When Mo2Mn4Ga3C3 (space group C2/c) is calculated with r2SCAN, the field gradient Vzz (Mo) is -2.17 ×10²¹ V/m², the field gradient's asymmetry (Mo) is 0.90, the quadrupole coupling size (Mo) is 1.16 MHz and the highest NQR line (Mo) is 0.311 MHz.
When ordered W0.75Mo0.25 (space group I4/mmm, No. 139) is calculated with r2SCAN, the nearest neighbours (W–Mo) is 2.74 Å and the nearest neighbours (W–W) is 2.74 Å.
We ran r2SCAN on Y3Mg3Ir2Zn (space group P-62m, No. 189) and found that its wavelength (dip in reflectance) is 740 nm and its reflectance (dip in reflectance) is 59 %.
We ran r2SCAN on Pd2Pt6Cu (space group P-6m2) and found that its states at Fermi level with spin-orbit coupling is 1.15 per eV per atom.